[transition-state theory on HSE06-D3(BJ)//r2SCAN+rVV10] amorphous SiO₂ with 4.1 OH/nm², reaction [C8H17O3P]H* + RuO4 → [C8H17O3P]ORuO2(OH)* at a full inhibitor layer of octylphosphonic acid (bound by OctPO3H2 + OH* → PC8H18O3* + H2O; 4.1 per nm²), less one molecule per cell,, in-plane cell area 1.45 nm², pressure of the gas 10 Pa (remark: not checked against measurements; an unconfirmed saddle; one patch of a glass that a learned potential made; the reference layer relaxed to a lower form; the slab has a lower form; with estimated vibrations): log10 of the net rate per site in s⁻¹, ignoring competing reactions (150 °C) = -7.2, log10 of the net rate per site in s⁻¹, ignoring competing reactions (250 °C) = -5.7, log10 of the net rate per site in s⁻¹, ignoring competing reactions (350 °C) = -4.7
[HSE06 (relaxed in HSE06)] oxygen vacancy in amorphous Ga–Zn–O (Ga:Zn = 1:5), 150-atom supercell, sample 1, EF at the CBM, referenced to ½O₂ (remark: a learned potential made the glass; not checked against measurements): formation energy at the most stable site (charge 0) = 2.95 eV
[PBE0-D3(BJ)//ωB97X-D3(BJ)] gaseous WS2, name: tungsten disulfide (remark: the singlet is spin-contaminated, so the true gap may differ much; a ground state's spin is unsure): electronic energy of the singlet relative to the triplet = 0.16 eV
[RPBE//rev-vdW-DF2] the reaction Ru(acac)(CO)* → Ru(CO)* + acac* on Ru/Si-terminated CsCl-type RuSi(110), acac: acetylacetonate (remark: the top lies below the separated reactants or products): activation barrier from the adsorbed reactant = 0.77 eV
[r2SCAN+rVV10] clean (10-10) facet of GaN, etch step COF2(g) → COF (on 1 Ga and 1 N) + F (on 1 Ga) (COF2 breaking its C-F bond), 0.99 nm² slab model (remark: the path starts from an adduct): zero-point correction to the adsorption energy before reaction = 0.04 eV
[B2GP-PLYP-D3(BJ)//ωB97X-D3(BJ)] SiFCl + H⁻ channel of DEA to gaseous SiHFCl (remark: not checked against measurements): thermochemical threshold energy at 0 K = 1.37 eV
[transition-state theory on r2SCAN+rVV10] surface-hydroxylated (-111)-oriented monoclinic HfO₂ carrying 2.3 terminally bound and 2.3 bridged OH per nm², (dimethylamino)trimethylsilane adsorbed, slab cell with a surface area of 1.31 nm² (remark: not checked against measurements): Arrhenius activation energy of molecular desorption (250 °C) = 1.11 eV, log10 of the prefactor of molecular desorption in s⁻¹ (250 °C) = 19.9, log10 of the rate constant of molecular desorption in s⁻¹ (150 °C) = 6.7, log10 of the rate constant of molecular desorption in s⁻¹ (250 °C) = 9.2, log10 of the rate constant of molecular desorption in s⁻¹ (350 °C) = 10.9, log10 of the rate constant of molecular desorption in s⁻¹ (450 °C) = 12.1
[B2GP-PLYP-D3(BJ)//ωB97X-D3(BJ)] gas-phase dissociative ionization e⁻ + Fe(CO)4(CNMe) → Fe(CO)3(CNMe) + CO⁺ + 2 e⁻, CNMe: methyl isocyanide (remark: this method's mean absolute error is over its lab check's limit; the double hybrid and the other functionals disagree; a ground state's spin is unsure; spin-contaminated): thermochemical threshold energy at 0 K = 17.81 eV
[transition-state theory on HSE06-D3(BJ)//r2SCAN+rVV10] (0001) surface of wurtzite CoO bearing 5.7 bridging OH groups per square nanometre, representing cobalt native oxide, reaction O-H* + MoO2Cl2 → O-MoO2Cl* + HCl, in-plane cell area 1.40 nm², pressure of the gas 10 Pa (remark: r2SCAN+rVV10 missed its lab check on sticking probabilities; a lower path may exist; a structure isn't fully relaxed; includes a rearrangement of the surface; other bonds change too): Arrhenius activation energy of the reaction from the adsorbed state (250 °C) = 1.50 eV, log10 of the rate constant of the reaction from the adsorbed state in s⁻¹ (250 °C) = -2.4
[HSE06 hybrid DFT] ferroelectric NbLiO₃ (R3c), Moᵢ (remark: a lower state may be missing; a further charge may be stable; the guest may have taken a host atom's site; this method missed its lab check): highest stable charge = 6 e
[r2SCAN+rVV10] AlMe3 adsorbed on Ru(0001), with a full layer of H in fcc hollows, coverage 0.99 per nm², intact: net Bader charge on the adsorbate = -0.01 e, work function change on adsorption = 0.12 eV
[DD-r2SCAN] 4H-SiC (P63mc), B on C's site next to B on C's site, in its lowest form at each charge (remark: not checked against measurements): relaxation volume (charge +1, Fermi level at the valence band top) = 8.7 Å³, relaxation volume (charge +1, Fermi level at the conduction band bottom) = 9.2 Å³, slope of the formation energy with tensile biaxial strain in the (001) plane (charge +1, Fermi level at the valence band top) = -115 meV/%, slope of the formation energy with tensile strain under uniaxial stress along [100] (charge +1, Fermi level at the valence band top, minimum over orientations) = -101 meV/%, slope of the formation energy with tensile strain under uniaxial stress along [100] (charge +1, Fermi level at the valence band top, maximum over orientations) = 64 meV/%
[r2SCAN+rVV10] P21/c ZrO₂ co-doped with 6.25% Y and 3.12% Si on the cation sublattice, charge-compensated by vacancies on 1.56% of O sites, relaxed lattice parameters and positions (zero stress), one Zr₂₉Y₂SiO₆₃ SQS, no configurational averaging: effective coordination number of Y = 6.5, mean bond length of Y = 2.251 Å, effective coordination number of Zr = 6.5, mean bond length of Zr = 2.133 Å, effective coordination number of Si = 4.0, mean bond length of Si = 1.674 Å
[r2SCAN+rVV10] adsorbed H₂O₂ on β-Si₃N₄(0001) with surface densities of 6.0 nm⁻² OH and 6.0 nm⁻² NH, intact molecule, surface coverage 0.67 nm^-2 (remark: not checked against measurements; the surface is metastable, as it has a lower form): adsorption energy (negative if bound) = -0.74 eV
[RPBE//rev-vdW-DF2] BHBr₂(ads) on W(110) (remark: the same calculation in rev-vdW-DF2 missed its lab check; some starts fell apart, so it may be short-lived): adsorption energy (negative if bound) = -1.79 eV, formation energy (against HBr(g), BH3(g) and H2(g)) = -3.22 eV
[r2SCAN + Boltzmann transport] V₃B₂ (P4/mbm) (remark: this method missed its lab check): phonon-limited resistivity at 295 K (along a) = 11.9 μΩ cm, phonon-limited resistivity at 295 K (along c) = 6.80 μΩ cm, phonon-limited resistivity at 295 K (averaged over directions) = 9.54 μΩ cm